First-principles data

With r2SCAN+rVV10, we obtain for Y2CI2 in R-3m, no. 166 a mean electron mass within the layers of 0.37 mₑ.

Calculations on γ-GaSe with r2SCAN+D4 yield a mean electron mass within the layers of 0.20 mₑ.